compound  space group  system  functional  remark  activation energy of diffusion at a fixed vacancy concentration [eV]
AlOs  Pm-3m  silver diffusing by the vacancy mechanism, on Os's site, paired with a vacancy of Os  optB86b-vdW on r2SCAN geometries  the same calculation in r2SCAN missed its lab check; an upper bound  2.71